First-principles data

crystal, space group, system, theory, remark, result
orthorhombic Ni₂GeSi, "Pmc2₁, #26", "(010) facet, 16.9 Å slab", BLYP, doubtful: it includes the strain energy of another functional's geometry, γ_surf 1.46 J m-2
rhombohedral HfTaC₂, "R3̄m, #166", "(101̄0) facet, 5.5 Å slab", rev-vdW-DF2, -, calculated bandgap 0.00 eV